With r2SCAN+D3(BJ), we obtain for HfZrSnS6 (P3m1) a volume of 22.6 Å³/atom.
With DFT-r2SCAN, we obtain for hcp yttrium (P63/mmc) (remark: without LO-TO splitting) a highest zone-center phonon frequency of 159 cm-1.
Calculations on cubic BaZrO3 (Pm-3m) (+3% biaxial strain in the (001) plane, other dimensions held) with rigid-ion Morse (force field) yield an energy relative to the unstrained cell of 33.59 meV/atom and a mean in-plane stress, positive in tension of 11.07 GPa.
Calculations on GaAl6PAs6 (Imm2) with PET-OMAD-S+D3(BJ) (machine-learned potential) yield a lowest optical phonon at the zone centre (negative if imaginary) of 50.72 cm⁻¹.
With DFT-PBEsol, we obtain for ordered Nb0.5Ta0.5Ge (P4/mmm) a density of states within about 0.2 eV of the Fermi level of 0.705 states/eV per atom and a mean Fermi velocity of 4.938 10⁵ m/s.
Calculations on SrPbPI (Pmm2) with HSE06@PBE yield a calculated smallest direct gap of 1.694 eV.
With DFT-PBE, we obtain for anti-Ruddlesden-Popper Ca4P2O a hole mass (harmonic mean over directions) of 0.535 m_e.
With GW (G0W0 from PBE), we obtain for elemental silicon a calculated smallest direct gap of 3.215 eV. Experiment gives it a smallest direct gap of 3.4 eV (298 K, at Γ).
With DFT-PBEsol, we obtain for a nanosheet of Pt3TeSSe4 (+1.6% uniaxial strain along the shortest lattice vector, other dimensions fixed) (remark: doubtful) an electron affinity of 4.59 eV.
With PET-OMat-S (machine-learned potential), we obtain for MgNi3O4 (R-3m) ((11-20)-plane biaxial strain: +2.4%) an energy relative to the unstrained cell of 11.36 meV/atom and a mean in-plane stress, positive in tension of 8.100 GPa.
With GFN1-xTB (tight binding), we obtain for ordered GaP0.75As0.25 (I-42m) a shear modulus (Hill average) of 35.88 GPa, a Young's modulus (Hill average) of 91.12 GPa, an elastic constant C11 of 99.70 GPa, an elastic constant C12 of 49.17 GPa, an elastic constant C13 of 49.21 GPa and an elastic constant C33 of 99.59 GPa.
With DFT-PBE, we obtain for Y3CoGa10 (Pmmm) a volume of 19.2 Å³/atom.
Calculations on ordered Zr0.5Ti0.5O2 (Cmmm) (under uniaxial strain of +2.25% in the [010] direction) with DFT-PBEsol yield a lattice constant a of 6.654 Å, a lattice constant b of 6.857 Å, a lattice constant c of 3.089 Å, a density of 4.786 g/cm³, a mean distance to the nearest neighbour of 1.991 Å and a shortest distance from Ti to its first shell of neighbours of 1.960 Å. Experiment gives unstrained Zr0.5Ti0.5O2 (orthorhombic, Pbcn) a density of 5.15 g/cm³ (theoretical density from unit cell).
With DFT-PBE, we obtain for magnesium metasilicate (R32) (uniaxially strained by +2.4% along [1-100], zero transverse strain) (remark: doubtful) a hole mass (harmonic mean over directions) of 2.551 m_e.
Calculations on MoSeTe (Pm) ((001) biaxial strain, ε∥ = +1.6%, ε⊥ = 0) with DFT-r2SCAN yield a calculated band gap of 0.57 eV.
With PET-MAD-S 1.6 (machine-learned potential), we obtain for SiGe2N4 (P21/m) (under +4.5% shear between [001] and [010]) an energy relative to the unstrained cell of 6.110 meV/atom and a shear stress of 3.747 GPa.